Calculated properties

Compound & Symmetry & System & Functional & Remark & Result \\
\hline
Co2ZnSn & I4/mmm & - & vdW-DF & - & mean density of states in a window of roughly ±0.4 eV centred on E_F 0.682 states/eV per atom; spin polarization P close to the Fermi level 7.74 %; maximum local spin moment 0.249 Bohr magnetons \\
Zr2S & Cmcm & - & hybrid DFT (HSE06) & - & mean density of states in a window of roughly ±0.4 eV centred on E_F 0.347 states/eV per atom \\
PtSSe & P3m1 & - & optB86b-vdW & - & mean density of states in a window of roughly ±0.4 eV centred on E_F 0.237 states/eV per atom \\
Bi2FeBa3O9 & P-3m1 & at 1.5 GPa & DFT-PBEsol & - & mean density of states in a window of roughly ±0.4 eV centred on E_F 0.208 states/eV per atom; spin polarization P close to the Fermi level -46.04 %; maximum local spin moment 2.645 Bohr magnetons \\
SnTiS3Se & C2/m & - & DFT (LDA) & - & mean density of states in a window of roughly ±0.4 eV centred on E_F 0.304 states/eV per atom \\
Ti2W2GeSi7 & P4mm & - & HSEsol & - & mean density of states in a window of roughly ±0.4 eV centred on E_F 0.254 states/eV per atom \\
In3Al3Co4Mn2 & I4/mmm & - & DFT-PBEsol & - & mean density of states in a window of roughly ±0.4 eV centred on E_F 0.615 states/eV per atom; spin polarization P close to the Fermi level -12.51 %; G_VRH 65.29 GPa; VRH Young's modulus 169.8 GPa; single-crystal elastic constant C11 237.4 GPa; single-crystal elastic constant C12 89.93 GPa \\
NdFeSi3 & Fmm2 & - & DFT-PBEsol & doubtful & mean density of states in a window of roughly ±0.4 eV centred on E_F 1.482 states/eV per atom; spin polarization P close to the Fermi level 69.28 %; maximum local spin moment 3.052 Bohr magnetons \\
GaV3C2 & P6_3/mmc & - & vdW-DF-cx & - & mean density of states in a window of roughly ±0.4 eV centred on E_F 0.545 states/eV per atom \\
BaZn2P2 & Fmmm & - & OFR2 & - & mean density of states in a window of roughly ±0.4 eV centred on E_F 0.332 states/eV per atom \\
NiCuZnAl & Cmm2 & - & r2SCAN+rVV10 & - & mean density of states in a window of roughly ±0.4 eV centred on E_F 0.348 states/eV per atom \\
LaCo2As2 & Fmmm & - & WC & - & mean density of states in a window of roughly ±0.4 eV centred on E_F 0.723 states/eV per atom; spin polarization P close to the Fermi level -13.48 %; maximum local spin moment 0.830 Bohr magnetons \\
Ag2Hf2ScY & P-1 & - & HSEsol & - & mean density of states in a window of roughly ±0.4 eV centred on E_F 0.605 states/eV per atom; E_mix (ref. ScHfAg and YHfAg, both Cmcm) 10.78 meV per atom \\
RhV & P4/mmm & - & AM05 & - & mean density of states in a window of roughly ±0.4 eV centred on E_F 1.087 states/eV per atom \\
Y4Te3Se5 & Fmm2 & - & DFT (r2SCAN) & - & mean density of states in a window of roughly ±0.4 eV centred on E_F 0.156 states/eV per atom; maximum zone-centre phonon frequency ω_max of the modelled cell 192.0 1/cm \\
Ag3InAu4Sr4 & P1 & - & DFT (r2SCAN) & - & mean density of states in a window of roughly ±0.4 eV centred on E_F 0.436 states/eV per atom; G_VRH 18.41 GPa; VRH Young's modulus 49.65 GPa; maximum zone-centre phonon frequency ω_max of the modelled cell 147.8 1/cm; E_mix (ref. SrAuAg and SrAuIn, both C2/m) 12.48 meV per atom; Poisson's ratio (Voigt–Reuss–Hill average) 0.349 \\
Y6C3Se2S & C2/m & at 4.5 GPa & DFT-PBEsol & - & mean density of states in a window of roughly ±0.4 eV centred on E_F 0.158 states/eV per atom \\
Y3PS2 & P-3m1 & - & hybrid DFT (HSE06) & - & mean density of states in a window of roughly ±0.4 eV centred on E_F 0.322 states/eV per atom \\
TiNb5CN5 & P3m1 & - & hybrid DFT (HSE06) & - & mean density of states in a window of roughly ±0.4 eV centred on E_F 0.322 states/eV per atom \\
GaCoFeCrC & Pmmm & - & DFT-PBEsol & - & mean density of states in a window of roughly ±0.4 eV centred on E_F 0.910 states/eV per atom; spin polarization P close to the Fermi level -11.07 %; maximum zone-centre phonon frequency ω_max of the modelled cell 796.5 1/cm; maximum local spin moment 1.084 Bohr magnetons; E_mix (ref. CrCo2GaC and CrFe2GaC, both P4/mmm) 5.981 meV per atom \\
Ni2MoTi3 & P4/mmm & - & SOGGA & - & mean density of states in a window of roughly ±0.4 eV centred on E_F 1.073 states/eV per atom \\
B1 indium(III) arsenide & - & - & DFT (r2SCAN) & - & mean density of states in a window of roughly ±0.4 eV centred on E_F 0.492 states/eV per atom; maximum zone-centre phonon frequency ω_max of the modelled cell 171.7 1/cm \\
Sc3In3Sn2GeAl3 & P-1 & - & rev-vdW-DF2 & - & mean density of states in a window of roughly ±0.4 eV centred on E_F 0.440 states/eV per atom \\
W7Cr2V3 & Immm & +3.6% biaxial strain in the (100) plane & vdW-DF3-opt2 & - & mean density of states in a window of roughly ±0.4 eV centred on E_F 0.573 states/eV per atom \\
La4Ga2Al4SnGe & Imm2 & - & DFT-PBEsol & - & mean density of states in a window of roughly ±0.4 eV centred on E_F 0.514 states/eV per atom; maximum zone-centre phonon frequency ω_max of the modelled cell 357.6 1/cm \\
Sn8Au2PdNi & I4/mmm & - & DFT (r2SCAN) & - & mean density of states in a window of roughly ±0.4 eV centred on E_F 0.412 states/eV per atom \\
V2TaN3 & P31m & - & hybrid DFT (HSE06) & - & mean density of states in a window of roughly ±0.4 eV centred on E_F 0.264 states/eV per atom \\
fluorite-type Sn2Pt & Fm-3m & - & WC & doubtful & mean density of states in a window of roughly ±0.4 eV centred on E_F 0.431 states/eV per atom \\
Sr2IrPtC2 & Pmmm & - & HISS & - & mean density of states in a window of roughly ±0.4 eV centred on E_F 0.254 states/eV per atom \\
HfMoGe & Pnma & +3% biaxial strain in the (100) plane & DFT-PBEsol & - & mean density of states in a window of roughly ±0.4 eV centred on E_F 0.494 states/eV per atom; E_strained − E_unstrained 28.47 meV per atom; ⟨σ_∥⟩ (tension positive) 8.717 GPa \\
Zr4AgGa & I422 & - & DFT (r2SCAN) & - & mean density of states in a window of roughly ±0.4 eV centred on E_F 1.056 states/eV per atom; maximum zone-centre phonon frequency ω_max of the modelled cell 250.2 1/cm \\
Pd2NiNb3Ti6 & Cmmm & +2.25% shear strain between [100] and [001] & BLYP & - & mean density of states in a window of roughly ±0.4 eV centred on E_F 1.061 states/eV per atom \\